Simulation summary

Task: estimate the binary-encounter-Bethe (BEB) theory on Hartree-Fock orbitals with an ωB97M-V threshold result for gaseous CH2SiMe3 (name: trimethylsilylmethyl radical) (remark: not checked against measurements).
Answer: total electron-impact ionization cross section Q_ion(70 eV) 14.6 Å², total electron-impact ionization cross section Q_ion(100 eV) 14.1 Å², total electron-impact ionization cross section Q_ion(200 eV) 10.9 Å², total electron-impact ionization cross section Q_ion(500 eV) 6.30 Å² and total electron-impact ionization cross section Q_ion(1000 eV) 3.79 Å²

Q: What does DFT (r2SCAN) give for the metal with the most spin at interstitial H (charge 0; with a neutral H atom or a hole on O) in low-density a-InGaZnO₄ model with ρ = 4.75 g·cm⁻³ (remark: a learned potential made the glass; the isotropic part lacks core polarization; such forms are almost never the stable ones; some sites aren't minima in HSE06; most sites ionize in HSE06)?
A: The isotropic ⁶⁷Zn hyperfine coupling (mean over 7 sites where that is Zn) is -48.0 MHz, the isotropic ⁶⁷Zn hyperfine coupling (lowest of 7 sites where that is Zn) is -78.0 MHz, the isotropic ⁶⁷Zn hyperfine coupling (highest of 7 sites where that is Zn) is 17.0 MHz and the scatter (1σ) of the isotropic ⁶⁷Zn hyperfine coupling (over 7 sites where that is Zn) is 35 MHz.